DFT results

With r²SCAN, we obtain for zirconium disilicide (ZrSi2) in No. 63 (C49 phase (c < a < b setting), uniaxial tension along [001], lateral stresses relaxed) a true stress σ at a tensile strain of 1% of 2.51 GPa, a true stress σ at a tensile strain of 2.5% of 6.13 GPa, a true stress σ at a tensile strain of 5% of 11.6 GPa and a true stress σ at a tensile strain of 7.5% of 15.5 GPa. With r²SCAN, we obtain for a suspended (100)-oriented film, 1.8 nm in thickness, of hafnium nitride (HfN) in No. 225 (number of atomic layers N = 8) (remark: not checked against measurements) a per-atom excess energy E_exc vs. bulk (0 K) of 0.130 eV per atom and an excess energy normalized by the nominal surface area at 0 K of 1.65 J/m². Calculations on an O atom (neighbours Ga at 1.86 Å (which has 4 O), Ga at 1.90 Å (4 O), Ga at 2.03 Å (5 O); 2.52 Å from the defect) at an O vacancy (charge +2; the missing O was bonded to 1 In and 2 Ga; nearest metals Ga at 2.6 Å, In at 2.6 Å, Ga at 2.8 Å, Ga at 3.0 Å and Ga at 3.2 Å) in amorphous In-Ga-Zn-O (In:Ga:Zn = 1:4:1) (broadening = 1 eV, energy calibrated to expt. ZnO peak) with LAK with a full core hole on r²SCAN geometries (remark: not checked against measurements; a learned potential made the glass) yield a σ_peak (O K-edge absorption, 1st of 2 peaks) of 1.08 Mb and a peak absorption cross section at the oxygen K edge (2nd peak out of 2) of 0.80 Mb. With r²SCAN, we obtain for an O atom (bonded to 3 Ga; 3.05 Å from the defect) at interstitial H (charge -1; as H on metal; nearest metals Ga at 1.5 Å, Ga at 2.6 Å, Ga at 3.4 Å, Ga at 3.4 Å and Ga at 3.5 Å) in Ga2O3 in the amorphous phase (remark: such values missed their lab check; a learned potential made the glass; usually not the lowest form at this charge) a ¹⁷O quadrupolar coupling constant C_Q of -5.07 MHz and a quadrupole asymmetry parameter η of 0.85. With r²SCAN, we obtain for a Zn atom (bonded to 4 O; 3.11 Å from the defect) at an O vacancy with one H 2.7 Å away (charge -1; as H on metal; the missing O was bonded to 4 Zn; the metals nearest to the vacant site are Zn at 1.6 Å, Zn at 1.7 Å, Zn at 1.7 Å, Zn at 2.8 Å and Zn at 3.1 Å) in amorphous In-Zn oxide (In:Zn = 1:5) (remark: such values missed their lab check; a learned potential made the glass; metals trap two of the electrons, and in HSE06 such forms are almost never as stable as charge +1) a QCC C_Q for Zn-67 of 14.0 MHz and a quadrupole asymmetry parameter η of 0.44. With r²SCAN+rVV10, we obtain for the etch step (*O)SiF3 + Cl2(g) → *OCl + SiClF3(g) (Cl2 breaking the last Si-O back bond; once the site has reacted with 1 HF) on amorphous SiO2 with 4.1 F per nm² (at a site where one Si atom starts bonded to F at 1.56, F at 1.56, F at 1.57, O at 1.60 Å, 1.45 nm² cell) (remark: not checked against measurements; one patch of a glass that a learned potential made; one site of one small amorphous model; the surface is metastable, as it has a lower form) a binding energy of the reactant on the surface before reaction (negative if bound) of -0.24 eV, an energy of reaction between the separated reactants and the separated products of 1.42 eV, a best-site net reaction energy including product desorption, relative to the separated reactants of 1.29 eV, a reaction energy before product desorption, relative to the separated reactants of 1.05 eV and an energy to desorb the gaseous product of 0.38 eV. With r²SCAN+rVV10 on r²SCAN geometries, we obtain for the recoil ejection of H from the surface of 2×1-reconstructed Si0.5Ge0.5(100) with one H on each dimer atom, modified by adding O at 19.6 per nm² (H knocked outward at 0° to the surface normal, starting 0.63 Å below the highest atom, 1 H-O bond to the substrate, 1.22 nm² supercell at 0 K) (remark: not checked against measurements) an unrelaxed removal energy of neutral H (all atoms fixed) of 5.23 eV. With transition-state theory on r²SCAN+rVV10, we obtain for the ligand transfer F* + B(OCH3)3 → OCH3* + BF(OCH3)2, which hands OCH3 to a top Hf atom (originally bonded to 5 F and 3 O) on fluorinated (-111) facet of m-HfO2 carrying 18.3 F per square nanometre (periodic surface cell, 1.31 nm² in area) (remark: this method missed its lab check on barriers; a higher saddle may lie on the way; the barrier may be largely the molecule's release from another site; the starting site has a lower form; the surface is metastable, as it has a lower form) a base-10 logarithm of the forward rate per unoccupied site in s⁻¹, from the gas at 1 Torr, 150 °C of -1.3, a base-10 logarithm of the forward rate per unoccupied site in s⁻¹, from the gas at 1 Torr, 250 °C of -1.2, a base-10 logarithm of the forward rate per unoccupied site in s⁻¹, from the gas at 1 Torr, 350 °C of -1.0, a log10 of the rate constant (s⁻¹) from the adsorbed state at 150 °C of 2.5, a log10 of the rate constant (s⁻¹) from the adsorbed state at 250 °C of 4.6 and a log10 of the rate constant (s⁻¹) from the adsorbed state at 350 °C of 6.1. With HSE06-D3(BJ)//r²SCAN+rVV10, we obtain for the etch step (*Ge)GeH3 → *GeH + GeH2(g) (GeH2 leaving; once the site has reacted with 2 H2) on Ge(111), with one H on each top Ge atom (1.25 nm² cell) (remark: r2SCAN+rVV10 missed its lab check on desorption; may include the relief of strain in an etched pit) a ΔE_rxn (to separated products) of 2.03 eV. With HSE06 on r²SCAN geometries, we obtain for an O atom (bonded to 1 In, 2 Ga and 1 Zn; 3.05 Å from the defect) at an O vacancy (charge 0; the missing O was bonded to 3 In; nearest metals In at 1.9 Å, In at 2.0 Å, In at 2.6 Å, Ga at 2.7 Å and Ga at 3.2 Å) in amorphous In-Ga-Zn-O (In:Ga:Zn = 2:1:3) (remark: such values missed their lab check; a learned potential made the glass) a ¹⁷O quadrupolar coupling constant C_Q of -2.22 MHz. Calculations on the transition state of the gas-phase protolysis Al(CH3CH(CH3)O)(CH3)2 + N2H4 → Al(CH3CH(CH3)O)(NH2NH)(CH3) + CH4 (singlet-state reaction) with ωB97X-D3(BJ) yield a distance between the Al and C atoms of the bond being broken of 2.18 Å, an order of the breaking aluminum-carbon bond from Mayer analysis of 0.59, a distance between the H and N atoms of the bond being broken of 1.35 Å, an order of the breaking hydrogen-nitrogen bond from Mayer analysis of 0.37, a distance between the Al and N atoms of the bond being made of 1.90 Å and a Mayer bond order of the developing aluminum–nitrogen bond of 0.80. Calculations on a missing C atom next to vanadium incorporated on the Si sublattice in 4H-silicon carbide (4H polytype, charge +2, spin 1/2, on the hexagonal site of C and the quasi-cubic site of Si, about Cs symmetry, nucleus: Si with 4 C at 1.87 to 1.89 Å, 3.11 Å from the atom with the most spin, mean of 2 alike) with DD-PBE0 on HSE06 geometries (remark: the isotropic part lacks core polarization) yield a ²⁹Si a_iso of -18.6 MHz and an anisotropic HF interaction constant b for ²⁹Si (defined by A∥ = a + 2b) of -1.42 MHz. Calculations on the gas-phase ion-pair formation e⁻ + GaMe2(NMe2) → GaMe2⁻ + NMe2⁺ (rearranged) + e⁻ with B2GP-PLYP-D3(BJ)//ωB97X-D3(BJ) (remark: not checked against measurements) yield a 0 K thermochemical limit for the reaction of 8.28 eV. With transition-state theory on RPBE with r²SCAN+rVV10's prefactor, we obtain for an individual Pb atom on the (111) surface of Al (remark: the same calculation in r2SCAN+rVV10 missed its lab check on barriers; only a scale, as the barrier is under 3 kT) a single-path hopping rate in the most favourable direction at 25 °C of 2.4e+11 s⁻¹, a single-path hopping rate in the most favourable direction at 100 °C of 3.2e+11 s⁻¹, a single-path hopping rate in the most favourable direction at 250 °C of 4.3e+11 s⁻¹ and a single-path hopping rate in the most favourable direction at 400 °C of 5.1e+11 s⁻¹. Calculations on an O atom (neighbours Ga at 1.83 Å (which has 4 O), In at 2.15 Å (5 O), In at 2.18 Å (5 O)) in InGaZnO4 (amorphous, low density, 5.24 g/cm³) (quenched structure 5, no defects, broadening of 1 eV, energy axis shifted so the ZnO peak matches experiment) with r²SCAN with a full core hole (remark: such values missed their lab check; a learned potential made the glass) yield a rising-edge energy at 0.25 Mb in the O K-edge absorption spectrum of 531.72 eV, a normalized first moment of the O K-edge XAS spectrum over 528–548 eV of 538.27 eV, an O K-edge XANES peak energy (peak 1 of 2) of 533.3 eV and an O K-edge NEXAFS peak energy (2nd peak out of 2) of 541.0 eV. Calculations on a Si atom (bonded to 3 C at 1.87 to 1.90 Å and 1 S at 2.27 Å; bonded to the added S; 0.8 Å into the 4H-SiC from the interface at the Si face (0001) of 4H-SiC) at a Si dangling bond (backed by three C) with added SH (charge 0; 0.8 Å into the amorphous SiO2 from the interface at the Si face (0001) of 4H-SiC) in a stack of SiO2 on the (0001) and (000-1) surfaces of 4H-SiC with HSE06 (remark: one small model of the interface) yield a silicon partial atomic charge (IAO scheme, ground state) of 0.98 e.